Formula & Case & Theory & Remark & Result \\
\hline
Cl/Si(100) at a coverage of 10.2 atoms/nm² (starting from the clean p(2×2) buckled-dimer surface) & one impact of a neutral 25 eV Ar atom, incident along the normal, aimed at a point 0.1 Å from the middle of the widest gap between the top atoms, on a line that passes 0.29 Å from Cl 1.1 Å below the top and 0.60 Å from Si 3.0 Å below the top, slab at 0 K, depths below the host's highest atom, negative above it & r2SCAN molecular dynamics & one trajectory, not a mean & projectile–nearest-atom separation at 1.2 fs 3.66 Å; projectile–nearest-atom separation at 7.1 fs 3.01 Å; projectile–nearest-atom separation at 13.1 fs 2.37 Å; projectile–nearest-atom separation at 19.4 fs 1.80 Å; projectile–nearest-atom separation at 24.2 fs 1.60 Å; projectile–nearest-atom separation at 34.3 fs 2.19 Å \\
bare W(100) & one impact of a neutral 8 eV He atom, incident along the normal, on a line that passes 1.86 Å from W at the top and 1.99 Å from W at the top, slab at 0 K, depths below the host's highest atom, negative above it & r2SCAN molecular dynamics & one trajectory, not a mean & projectile–nearest-atom separation at 22.8 fs 1.46 Å; projectile–nearest-atom separation at 26.6 fs 1.66 Å; projectile–nearest-atom separation at 40.8 fs 1.78 Å; projectile–nearest-atom separation at 49.3 fs 2.33 Å; projectile–nearest-atom separation at 53 fs 2.69 Å; projectile–nearest-atom separation at 60.2 fs 3.67 Å \\